First-principles data

HSE06 run on monoclinic HfO2 (P21/c), In on Hf's site next to Y on Hf's site finished: metastable (-/2-) charge transition level above the VBM = 0.82 eV, metastable (-/2-) charge transition level below the CBM = 4.86 eV